At the GGA-PBEsol level, O atoms randomly occupying interstitial sites in TaSi2 [P6_222] (3.2 defects per 100 lattice sites) (remark: the interstitials may not be on their most stable site) shows a g(EF), electronic density of states per atom at the Fermi level of 0.34 states/(eV atom).
According to r²SCAN, a free-standing 1.86 nm thick (111) film of Cu [Fm-3m] (9 atomic layers) has a g(EF), electronic density of states per atom at the Fermi level of 0.294 states/(eV atom).
According to GGA-PBEsol, C atoms randomly occupying interstitial sites in NiSi [Pnma] (concentration of 6.2 per 100 lattice sites, starting from the MLIP-selected site) (remark: the interstitials may not be on their most stable site; many defects may have changed form on relaxing; a cell changed shape, which a film might not allow) has a g(EF), electronic density of states per atom at the Fermi level of 0.33 states/(eV atom).
At the GGA-PBEsol level, randomly placed Al atoms on Ru sites in Ru [P63/mmc] (3.1 per 100 lattice sites) shows a g(EF), electronic density of states per atom at the Fermi level of 0.81 states/(eV atom).
According to PBEsol on rescaled r2SCAN geometries, a free-standing 1.1 nm thick (100) film of CoSi [P213] (20 atomic layers, both faces Co/Si-terminated and cut 0.87 Å above the next Co/Si layer, with 5.2 H atoms/nm² adsorbed in an ordered layer on the top face) (remark: functionals differ widely on its moments) has a DOS at EF per conductor atom of 0.688 states/(eV atom).
At the r2SCAN on PBEsol geometries level, randomly placed interstitial C atoms in WSi2 [I4/mmm] (5.8 per 100 lattice sites) (remark: the interstitials may not be on their most stable site) shows a g(EF), electronic density of states per atom at the Fermi level of 0.13 states/(eV atom).
According to LDA on PBEsol geometries, aluminum atoms randomly occupying titanium lattice sites in TiN [Fm-3m] (Ti-site fraction 6%, overall site fraction 2.9/100) has a g(EF), electronic density of states per atom at the Fermi level of 0.39 states/(eV atom).
According to LDA on PBEsol geometries, randomly distributed Nb vacancies in Al3Nb [I4/mmm] (tetragonal D022, Nb-site defect fraction 12%, equivalent to 3.1 in every 100 lattice sites) has a g(EF), electronic density of states per atom at the Fermi level of 0.19 states/(eV atom).
According to r2SCAN on PBEsol geometries, aluminum atoms randomly occupying scandium lattice sites in ScAl [Pm-3m] (Sc-site fraction 12%, overall site fraction 6.1/100) (remark: many defects may have changed form on relaxing; a cell changed shape, which a film might not allow) has a g(EF), electronic density of states per atom at the Fermi level of 0.49 states/(eV atom).
According to r2SCAN on PBEsol geometries, randomly placed Mo vacancies in Mo3Al [Pm-3n] (3.1 per 100 lattice sites, or 4% of the Mo sites) has a g(EF), electronic density of states per atom at the Fermi level of 0.42 states/(eV atom).
At the r²SCAN level, a free-standing [100] NW (diameter 1.3 nm) of Al3Sc [Pm-3m] (Al24Sc8 per period, 32 atoms in total) shows a g(EF), electronic density of states per atom at the Fermi level of 0.301 states/(eV atom).
According to PBEsol on rescaled r2SCAN geometries, a free-standing 0.72 nm thick (100) film of NiAl [Pm-3m] (5 atomic layers, both faces Al-terminated, with 6.1 O atoms/nm² adsorbed in an ordered layer on the top face) has a DOS at EF per conductor atom of 0.591 states/(eV atom).
At the r2SCAN on PBEsol geometries level, silicon atoms randomly occupying nickel lattice sites in Ni2Si [Pnma] (Ni-site fraction 5%, overall site fraction 3.1/100) shows a g(EF), electronic density of states per atom at the Fermi level of 0.43 states/(eV atom).
According to r2SCAN on PBEsol geometries, randomly distributed Au vacancies in AuAl [P2_1/m] (Au-site fraction 12%, overall site fraction 6.0/100) (remark: the perfect host distorts too; a cell changed shape, which a film might not allow) has a g(EF), electronic density of states per atom at the Fermi level of 0.23 states/(eV atom).
According to r2SCAN on PBEsol geometries, aluminum atoms randomly occupying iridium lattice sites in IrAl [Pm-3m] (Ir-site fraction 6%, overall site fraction 2.8/100) has a g(EF), electronic density of states per atom at the Fermi level of 0.24 states/(eV atom).
At the LDA on PBEsol geometries level, randomly distributed Nb vacancies in NbSi2 [P6_222] (Nb-site fraction 17%, overall site fraction 5.8/100) shows a g(EF), electronic density of states per atom at the Fermi level of 0.32 states/(eV atom).